DFT results

boron impurity at the (101̄3)[12̄10] symmetric tilt boundary in hexagonal close-packed ruthenium, area per solute atom of 0.67 nm²; DFT (r2SCAN) (remark: only its sign was checked against measurements; the host has moments that may be an artifact); Rice-Wang change in work of separation per solute atom, solute at its most stable site on either fracture surface (negative if embrittling) 0.11 eV; change in work of separation per unit area (solute at its most stable site on either fracture surface) 0.03 J m-2
S substituting for Ni at the coincidence interface of NiAl(110) with O-terminated α-quartz SiO2(0001), one solute atom per 1.74 nm², matched at 15:8 surface cells, rotated by 30°, SiO2 strained by 2.9% and 0.8%; DFT (PBEsol) (remark: the same calculation in r2SCAN missed its lab check; an idealized interface, with no sites tried inside the SiO2; the partner has distorted; a lower, rearranged form isn't counted; the conductor would break within itself first; the fracture surfaces are metastable; the bare oxygen-rich face may have a lower form); Rice-Wang change in cleavage work per impurity atom (negative when embrittling), impurity left on the NiAl side of the cleaved interface -0.65 eV
C at the Σ7 (321)[-111] symmetric tilt grain boundary in fcc Cu, one solute atom per 0.96 nm²; DFT (r2SCAN) (remark: only its sign was checked against measurements); Rice-Wang change in work of separation per solute atom, solute at its most stable site on either fracture surface (negative if embrittling) -0.04 eV; change in work of separation per unit area (solute at its most stable site on either fracture surface) -0.01 J m-2
Ta at the Σ13 (510)[001] symmetric tilt grain boundary in bcc Mo, one solute atom per 0.76 nm²; DFT (r2SCAN) (remark: only its sign was checked against measurements); Rice-Wang ΔW_sep per solute, no solute migration to a better surface site after cleavage (< 0 embrittling) 0.64 eV; Δ(2γ_int), solute left at its as-cleaved site 0.14 J m-2
interstitial F at the (211) twin boundary in C11b MoSi2, one solute atom per 0.85 nm²; RPBE (remark: not checked against measurements); Rice-Wang ΔW_sep per solute, no solute migration to a better surface site after cleavage (< 0 embrittling) -3.66 eV
S substituting for Sc at the Al₃Sc(111)/Ta-terminated WC-type TaN(0001) coincidence interface, solute coverage 1 atom per 0.87 nm², 1:4 coincidence cell, 0° rotation, TaN strained -1.6% and -1.6%; DFT (r2SCAN) (remark: this method missed its lab check; an idealized interface, with no sites tried inside the TaN; the host has moments that may be an artifact; the conductor would break within itself first); Rice-Wang change in cleavage work per impurity atom (negative when embrittling), impurity left on the TaN side of the cleaved interface -2.56 eV; solute-induced change in the work of separation per unit area, with the solute left on the TaN fracture surface -0.47 J m-2
Al-site Mo at the [11̄0] symmetric tilt Σ3 (112) grain boundary in CsCl-type RuAl, area per solute atom of 0.87 nm²; DFT (r2SCAN) (remark: not checked against measurements; the host has moments that may be an artifact); Rice-Wang change in work of separation per solute atom, solute at its most stable site on either fracture surface (negative if embrittling) 0.46 eV; change in work of separation per unit area (solute at its most stable site on either fracture surface) 0.08 J m-2; E_seg^FS (substitutional in bulk RuAl → lowest-energy site on either fracture surface, negative = bound) 0.02 eV
interstitial H at the Σ9 (221)[1-10] symmetric tilt grain boundary in fluorite CoSi2, area per solute atom of 1.27 nm²; RPBE (remark: not checked against measurements); Rice-Wang change in work of separation per solute atom, solute at its most stable site on either fracture surface (negative if embrittling) -0.58 eV
N impurity at the Σ9 (221)[11̄0] symmetric tilt grain boundary in face-centered cubic Rh, area per solute atom of 0.87 nm²; DFT (r2SCAN) (remark: only its sign was checked against measurements; the host has moments that may be an artifact); Rice-Wang change in work of separation per solute atom, solute at its most stable site on either fracture surface (negative if embrittling) -1.04 eV; change in work of separation per unit area (solute at its most stable site on either fracture surface) -0.19 J m-2
Ni-site Mo at the [11̄0] symmetric tilt Σ3 (112) grain boundary in CsCl-type NiAl, area per solute atom of 0.80 nm²; RPBE (remark: not checked against measurements); Rice-Wang change in work of separation per solute atom, solute at its most stable site on either fracture surface (negative if embrittling) 0.19 eV
C-segregated Ru(0001)/TaN(0001) coincidence interface, with TaN in the WC prototype and Ta-terminated, solute coverage 1 atom per 1.01 nm², 16:13 coincidence cell, 13.9° rotation, TaN strained 2.2% and 2.2%; DFT (r2SCAN) (remark: this method missed its lab check; an idealized interface, with no sites tried inside the TaN; the host has moments that may be an artifact; the conductor would break within itself first); Rice-Wang ΔW_sep per solute, solute retained on the cleaved Ru surface (< 0 embrittling) 0.59 eV; areal change in interface separation energy caused by the solute, solute left on the Ru surface 0.09 J m-2
boron impurity at the CSL Σ5 (310)[001] symmetric tilt boundary in fcc iridium, area per solute atom of 0.94 nm²; RPBE (remark: only its sign in r2SCAN was checked against measurements); Rice-Wang ΔW_sep per solute, no solute migration to a better surface site after cleavage (< 0 embrittling) -0.18 eV
Sb-for-Si substitution at the (113) twin interface in TiSi₂ with the C54 structure, area per solute 0.72 nm², axis convention a < b < c; DFT (r2SCAN) (remark: not checked against measurements; the fracture surfaces are metastable); Rice-Wang change in work of separation per solute atom, solute at its most stable site on either fracture surface (negative if embrittling) -1.41 eV; change in work of separation per unit area (solute at its most stable site on either fracture surface) -0.32 J m-2; E_seg^FS (substitutional in bulk TiSi₂ → lowest-energy site on either fracture surface, negative = bound) -2.25 eV
Cu substituting for Al at the coincidence interface of Al3Sc(111) with N-terminated TiN(111), one solute atom per 0.87 nm², matched at 1:4 surface cells, rotated by 0°, TiN strained by -3.4% and -3.4%; DFT (r2SCAN) (remark: this method missed its lab check; an idealized interface, with no sites tried inside the TiN; the conductor would break within itself first); Rice-Wang change in cleavage work per impurity atom (negative when embrittling), impurity left on the Al₃Sc side of the cleaved interface 0.40 eV; solute-induced change in the work of separation per unit area, with the solute left on the Al₃Sc fracture surface 0.07 J m-2
interstitial F at the Σ3 (112)[1-10] symmetric tilt grain boundary in L12 Al3Sc, area per solute atom of 1.64 nm²; DFT (PBEsol) (remark: not checked against measurements; the cut leaves faces that lie above the crystal's plain ones); Rice-Wang change in work of separation per solute atom, solute at its most stable site on either fracture surface (negative if embrittling) -2.06 eV
interstitial H in the coincidence interface between Ta-terminated WC-type TaN(0001) and Si-terminated NiSi₂(111), solute coverage 1 atom per 0.88 nm², 7:12 coincidence cell, 10.9° rotation, TaN strained -1% and -1%; DFT (r2SCAN) (remark: this method missed its lab check; an idealized interface, with no sites tried inside the TaN; the host has moments that may be an artifact; the conductor would break within itself first); Rice-Wang change in cleavage work per impurity atom (negative when embrittling), impurity left on the NiSi₂ side of the cleaved interface -0.16 eV; solute-induced change in the work of separation per unit area, with the solute left on the NiSi₂ fracture surface -0.03 J m-2
substitutional S on the Al sublattice at the (211) twin boundary in θ-CuAl₂, area per solute atom of 0.74 nm²; DFT (PBEsol) (remark: not checked against measurements); Rice-Wang ΔW_sep per solute, no solute migration to a better surface site after cleavage (< 0 embrittling) -0.89 eV
silicon impurity at the CSL Σ5 (310)[001] symmetric tilt boundary in fcc aluminum, area per solute atom of 1.01 nm²; DFT (r2SCAN) (remark: only its sign was checked against measurements); Rice-Wang ΔW_sep per solute, no solute migration to a better surface site after cleavage (< 0 embrittling) -0.24 eV; Δ(2γ_int), solute left at its as-cleaved site -0.04 J m-2
Mn at the Cu(111)/β-Si₃N₄(0001) coincidence interface, solute coverage 1 atom per 0.50 nm², 9:1 coincidence cell, 0° rotation, Si₃N₄ strained -0.3% and -0.3%; RPBE (remark: the same calculation in r2SCAN missed its lab check; an idealized interface, with no sites tried inside the Si3N4; the conductor would break within itself first; the fracture surfaces are metastable; includes a transfer of charge that parted faces wouldn't have); Rice-Wang change in cleavage work per impurity atom (negative when embrittling), impurity left on the Si₃N₄ side of the cleaved interface -0.12 eV
Mn substituting for Cu at the coincidence interface of Al-terminated θ-CuAl2(001) with O-terminated α-quartz SiO2(0001), solute coverage 1 atom per 1.08 nm², 3:5 coincidence cell, 15° rotation, SiO₂ strained 3.5% and -0.4%; DFT (r2SCAN) (remark: this method missed its lab check; an idealized interface, with no sites tried inside the SiO2; the partner has distorted; the conductor would break within itself first; the fracture surfaces are metastable; the bare oxygen-rich face may have a lower form); Rice-Wang change in cleavage work per impurity atom (negative when embrittling), impurity left on the CuAl₂ side of the cleaved interface 0.32 eV; solute-induced change in the work of separation per unit area, with the solute left on the CuAl₂ fracture surface 0.05 J m-2
W substituting for Al at the Σ3 (112)[1-10] symmetric tilt grain boundary in CsCl-type RhAl, one solute atom per 0.87 nm²; DFT (PBEsol) (remark: not checked against measurements); Rice-Wang ΔW_sep per solute, no solute migration to a better surface site after cleavage (< 0 embrittling) 0.69 eV
interstitial N at the metastable form of the coincidence interface of C54 TiSi2(001) with N-terminated TiN(111), one solute atom per 1.38 nm², matched at 7:19 surface cells, rotated by 4.2°, TiN strained by -3.1% and -3.6%, with a the shortest axis and c the longest; RPBE (remark: the same calculation in r2SCAN missed its lab check; an idealized interface, with no sites tried inside the TiN; the clean interface may be only metastable; the fracture surfaces are metastable; the host has moments that may be an artifact; the conductor would break within itself first); Rice-Wang change in cleavage work per impurity atom (negative when embrittling), impurity left on the TiSi₂ side of the cleaved interface -2.67 eV
F at the Σ5 symmetric tilt grain boundary with [001] tilt axis and (310) GB plane in bcc W, area per solute atom of 0.79 nm²; DFT (r2SCAN) (remark: only its sign was checked against measurements); Rice-Wang change in work of separation per solute atom, solute at its most stable site on either fracture surface (negative if embrittling) -4.26 eV; change in work of separation per unit area (solute at its most stable site on either fracture surface) -0.86 J m-2
Pd at the coincidence interface of Cu(111) with Ta-terminated trigonal Ta2N(0001), one solute atom per 0.72 nm², matched at 13:9 surface cells, rotated by 13.9°, Ta2N strained by -1.2% and -1.2%; DFT (r2SCAN) (remark: this method missed its lab check; an idealized interface, with no sites tried inside the Ta2N; the conductor would break within itself first); Rice-Wang ΔW_sep per solute, solute retained on the cleaved Cu surface (< 0 embrittling) -0.12 eV; areal change in interface separation energy caused by the solute, solute left on the Cu surface -0.03 J m-2